Computed values

RbMnSe2 in C2/c was studied in DFT-PBEsol, where its mean distance from the Mn site to its 4 nearest neighbours equals 2.329 Å.
Mn4HgS4Te in Cm was studied in DFT-r2SCAN, where its mean distance from the Mn site to its 4 nearest neighbours equals 2.490 Å.
Within DFT-PBEsol, Mn6S3SeTe2 in Cm is found to have a mean distance from the Mn site to its 4 nearest neighbours of 2.522 Å.
Mn3AsCl2Br in Pm was studied in DFT-PBEsol, where its mean distance from the Mn site to its 4 nearest neighbours equals 2.466 Å.